TaMo₇ (Im3̄m, cubic)
functional: DFT-PBEsol
electronic density of states near the Fermi level (within about 0.2 eV): 0.598 states/eV per atom
GH: 129.7 GPa
VRH Young's modulus: 335.9 GPa
stiffness matrix element C11: 496.2 GPa
stiffness matrix element C12: 161.3 GPa
stiffness matrix element C44: 109.2 GPa